low-density amorphous structure of InGaZnO4 at 4.75 grams per cubic centimetre, In atom (bonded to 5 O at 2.09 to 2.24 Å), defect-free, quenched sample 2 | LAK on r²SCAN geometries (remark: such values missed their lab check, which had only other elements; a learned potential made the glass) | ¹¹⁵In NMR quadrupolar coupling parameter C_Q 69 MHz